Computed values

1. Mg3YCu8 [P1, triclinic], neutral magnesium vacancy (next to 12 Cu, 1 Mg and 3 Y), 36-atom supercell, referenced to the pure elements: PBEsol E_form 1.31 eV
2. manganese(II) orthogermanate (Mn2GeO4), (010)-oriented slab, approx. thickness 14 Å, Mg instead of the outermost Mn: r2SCAN total magnetic moment per atom 0.95 μ_B/atom
3. Te4O9 [R-3], Cd substituting for Te (6-fold site), 1 in 8: PBEsol+D3 calculated width of the largest electronic gap close to EF 1.959 eV, calculated occupied-unoccupied gap 0.000 eV
4. LaScP2 [R-3m, rhombohedral]: PBEsol calculated energy band gap 0.00 eV